First-principles data

[PBE0-D3(BJ)] gaseous Sn(Me-amd)2, Me-amd: N,N'-dimethylacetamidinato: shortest Sn-N distance (centre to ligand) = 2.189 Å, longest Sn-N distance (centre to ligand) = 2.359 Å, intrinsic atomic orbital charge on the central Sn = 0.70 e, Bader charge on the central Sn = 1.22 e